Compound; Symmetry; Functional; Bulk modulus [GPa]
Pb2MnI6; P-31m; rVV10; 18
Sc2ZrS4; Cmmm; HSE06; 81
YTaAs; I4/mmm; HSE06; 128
Fe2Co2PtNi; P4/mmm; HSE06; 179
Ta2Co3Cu; R-3m; GGA-PBEsol; 258
FePdNi4; F-43m; GGA-PBEsol; 206
MgAl2B2O7; R32; GGA-PBEsol; 114
BeCd3Te2Se2; Cmm2; PBEsol+D3(BJ); 56
NiPd3Si8; Pm-3m; LDA; 151
KSrBi; F-43m; PET-OMat-S (machine-learned potential); 19
BaSr3ZnAu; Pmm2; MACE-MPA-0 (machine-learned potential); 21
Sn2CuIn; P4/mmm; GGA-PBEsol; 62